DFT results

Task: estimate the HISS result for CeHg intermetallic (No. 221).
Answer: density of states within about 0.4 eV of the Fermi level 0.745 states/eV per atom, spin polarisation near the Fermi level 25.61 % and largest spin moment on one atom 1.165 μB

Task: estimate the DFT-LDA result for ZrPtNiZn intermetallic (No. 44).
Answer: density of states within about 0.4 eV of the Fermi level 0.663 states/eV per atom

Task: estimate the DFT-LDA result for CuAg$_{3}$Br$_{4}$Cl$_{4}$ (No. 12).
Answer: density of states within about 0.4 eV of the Fermi level 0.801 states/eV per atom and largest spin moment on one atom 0.001 μB

Task: estimate the r2SCAN meta-GGA result for Mg$_{2}$CoCu$_{3}$ intermetallic (No. 166).
Answer: density of states within about 0.4 eV of the Fermi level 0.848 states/eV per atom and highest zone-centre vibration of the computed cell 321.6 cm⁻¹